First-principles data

## CaAlGaTe4 (Ama2, orthorhombic)
PBEsol+D3 results
remark: doubtful: it includes the strain energy of another functional's geometry
energy of mixing ΔE_mix (reference states: CaAl2Te4 and CaGa2Te4, both in space group Cccm): 1.094 meV per atom